LiSrTlCl6 in P312 by HISS => theoretical E_g^dir 3.704 eV
Mg3BN3 (magnesium boron nitride) in P4/mmm, +2% [001] uniaxial strain, lateral dimensions fixed by r2SCANh => theoretical E_g^dir 1.663 eV, strain energy per atom 3.627 meV atom⁻¹, applied uniaxial stress (σ > 0 for tension) 5.689 GPa
LiAg4H5 in I4/m, using the LiAg4F5 cell parameters by HSE (remark: doubtful: this method may have relaxed the cell to another structure than the given one) => theoretical E_g^dir 1.791 eV
BaSr4N2O2 in C2/m by AM05 => theoretical E_g^dir 0.662 eV
HP3-silicon disulfide, +0.5% uniaxial strain parallel to [100] by GLLB-SC => theoretical E_g^dir 5.450 eV
GaAl5As6 in C222, using the GaAl5P6 cell parameters by HSE12 => theoretical E_g^dir 2.132 eV
Ba2InO3Br in P4/nmm, +2% equibiaxial strain in (001) by HSE => theoretical E_g^dir 3.622 eV
InGaZnO4 (IGZO) in R3m, +1.5% uniaxial strain parallel to [1-100] by DFT-LDA => theoretical E_g^dir 1.315 eV [experimental value: unstrained InGaZnO4 (R-3m): band gap = 3.5 eV (single crystal)]
NaSr2LaSe4 in P2/m, using the NaSr2LaS4 cell parameters by RS-DDH+SOC => theoretical E_g^dir 2.257 eV
Ruddlesden-Popper strontium orthotitanate, under +1.2% shear between [110] and [001] by HSE => theoretical E_g^dir 3.679 eV
ZrSSe in P3m1 by MS-PBEl => theoretical E_g^dir 1.527 eV
Be3Hg2ZnTe6 in P3m1 by HSE => theoretical E_g^dir 1.074 eV, directionally averaged hole effective mass (harmonic mean) 0.307 m₀